Calculated properties

| formula | symmetry | system | theory | remark | result | expt. |
|---|---|---|---|---|---|---|
| VReS4 | - | sheet, +1.5% uniaxial strain along a shortest lattice vector | HSE | - | theoretical band gap 1.57 eV | - |
| trigonal In2GaPSb2 | #156 | - | PET-MAD-S 1.6 (machine-learned potential) | without LO-TO splitting | top optical phonon 303 cm-1 | - |
| orthorhombic silica | #33 | - | HSE06@PBE | - | theoretical band gap 7.43 eV | SiO2 (phase not stated): band gap 9.0 eV (indirect) |
| monoclinic W2CO | #9 | at 6 GPa | r²SCAN | - | volume 10.4 Å³/atom | - |
| GeSSe | - | sheet, +1% biaxial strain in its plane | LAK | doubtful | electron affinity 5.88 eV | - |
| trigonal Cd6SSe5 | #156 | +1.12% shear strain between [0001] and [11-20] | Stillinger-Weber (force field) | - | energy relative to the unstrained cell 0.322 meV/atom; shear stress 0.339 GPa | - |
| cubic NaAu2 | #227 | - | GGA-PBE | doubtful | mean distance to the nearest neighbour 2.967 Å; lattice constant a 7.936 Å; mean distance from the Au site to its 6 nearest neighbours 2.806 Å | a = 7.814 Å (MgCu2 type) |
| hexagonal niobium carbide | #187 | on the lattice of WC | GGA-PBEsol | - | lowest optical phonon at the zone centre (negative if imaginary) 579.5 cm⁻¹ | - |